Calculated properties

According to r2SCAN+rVV10, AgCs3Se2 in R-3c has an electron DOS effective mass of 0.40 m_e, a conduction band effective density of states Nc at 300 K of 6.3e+18 per cm³, an energy distance from the lowest conduction band to the next of 1.03 eV, an effective mass of a hole (m*h) of 2.8 m_e, a valence-band density-of-states effective mass of 4.0 m_e and a valence band effective density of states Nv at 300 K of 2e+20 per cm³. According to r²SCAN, Ag6SrSb2 in P4/mmm (remark: metallic, and in good metals electrons carry most of the heat) has a B/G of 4.55, a longitudinal wave velocity of 3.08 km/s, a transverse wave speed cT of 1.27 km/s, a vm of 1.44 km/s, a Debye temp. of 152 K and a κ_min of 0.39 W/(m·K). According to r2SCAN shifted to the HSE06 gap, KErSe2O8 in P-3 has a zero-frequency electronic refractive index of 1.63, an electronic part of the relative permittivity (εel) of 2.67, a n at 589 nm of 1.65, a birefringence in the long-wavelength limit of 0.029, a 589 nm birefringence of 0.030 and a reciprocal dispersive power of 55. At the r²SCAN level, Ag2PtPd3 in P2_1/m shows a density of states at the Fermi level of 0.93 per eV per atom. According to r²SCAN, CoPrLi2H8 in P-3m1 has a Co quadrupolar coupling magnitude of 26.1 MHz and a highest-frequency Co NQR line of 5.58 MHz. At the r²SCAN level, CuYCaSe3 in P2_1/m shows a rigidity modulus of 24.9 GPa, a Young's modulus of elasticity of 64.6 GPa, a transverse contraction ratio of 0.30, a density of 4.95 g/cc, a B of 52.9 GPa and a universal anisotropy factor AU of 1.6. According to r²SCAN, Pt2LiNa2O6 in C2/m has an atomic volume of 11.7 Å3/atom. At the r2SCAN+U level, Al9Fe2Si4O24 in C2/m shows a largest local spin moment inside an integration sphere of 3.54 μ_B. According to r2SCAN+U, PtFeLa2O6 in P-1 has an effective mass of holes at an angle of 16° to [1−10] of 3.2 m_e, a hole effective mass at 16 degrees from the direction perpendicular to the ab plane of 5.0 m_e and an effective mass of holes at an angle of 3° to [110] of 42 m_e. According to r²SCAN, Cu2ScSi3 in C2/m has an atomic volume of 14.9 Å3/atom. According to r²SCAN, Nb3CoTe6 in P6_322 has an atomic volume of 24.6 Å3/atom. According to r²SCAN, CaBiTiO5 in P21/c has an average QTAIM atomic volume of Ca of 12.6 Å3, an average QTAIM atomic volume of Bi of 17.5 Å3, an average QTAIM atomic volume of Ti of 8.1 Å3 and an average QTAIM atomic volume of O of 17.7 Å3.